Calculated properties

- α-cristobalite SiO2(101) with 4.9 single silanols per nm², C atom (in C5H5Ni; bonded to H, 2 C and Ni; one of 5 alike) of the adsorbed product of the step O-H* + NiCp2 → O-Ni(C5H5)* + CpH, coverage 0.61 per nm²: r2SCAN ΔSCF on r2SCAN+rVV10 geometries (remark: its lab check passed, but had no case like this; the product may have lower forms) C 1s core ionization energy (relative to the vacuum level of the surface with no adsorbate, calibrated using one experimental peak) 290.61 eV
- hydroxylated monoclinic (-111) HfO$_2$ with surface densities of 2.3 × 10¹⁴ cm⁻² terminal OH, 2.3 × 10¹⁴ cm⁻² bridging OH and 2.3 × 10¹⁴ cm⁻² H$_2$O, C atom (in C4H13N2Si; bonded to 3 H and N; one of 4 alike) of the adsorbed product of the step O-H* + SiH(NMe2)3 → O-SiH(NMe2)2* + HNMe2, surface coverage 0.76 nm⁻²: r2SCAN ΔSCF on r2SCAN+rVV10 geometries (remark: its lab check passed, but had no case like this; the product may have lower forms) C 1s core ionization energy (relative to the vacuum level of the surface with no adsorbate, calibrated using one experimental peak) 290.28 eV
- hydroxylated alpha-phase Al$_2$O$_3$ (0001) with 15.3 × 10¹⁴ bridging OH groups per cm², C atom (in a molecule with no bond to the surface; bonded to 3 H and O) of intact adsorbed SiMe3(OMe), surface coverage 0.73 nm⁻²: HSE06 ΔSCF on r2SCAN+rVV10 geometries (remark: its lab check passed, but had no case like this) C 1s core ionization energy (relative to the vacuum level of the surface with no adsorbate, calibrated using one experimental peak) 291.19 eV